Calculated properties

With r2SCAN meta-GGA, we obtain for Hf3Os2Hg2 in I4/mmm a compression modulus of 135 GPa.

With r2SCAN meta-GGA, we obtain for RuIr2Zn9 in P63/mmc a volume per atom of 13.5 A^3/atom.

Calculations on AlF3 in Pmmn with r2SCAN meta-GGA (remark: with most of the surface rearranged) yield an area-weighted mean surface energy from the Wulff construction of 0.73 J/m2, a Wulff area fraction of the main facet family of 29 %, a flatness of the minimum-surface-energy crystal shape of 1.25, an elongation of the Wulff shape of 1.54, a sphericity of the Wulff shape of 0.88 and a formation energy E_f of 5 nm NPs of -3.756 eV atom⁻¹.

With r2SCAN meta-GGA, we obtain for tetragonal NiZnSb in No. 129 a density of 8.21 g/cm^3, a decomposition energy ΔE_d (compound minus competing phases) of 55 meV/atom, a cohesive energy of the solid of 3.08 eV atom⁻¹ and a total DOS at the Fermi energy of 0.35 per eV per atom.